Simulation summary

Q: What does PBEsol give for Cr1 Fe1 Pd6 (P4/mmm)?
A: The volume is 14.1 A^3/atom.

Task: estimate the PBEsol result for Co1 Ir3 La2 (R3̄m).
Answer: volume 17.8 A^3/atom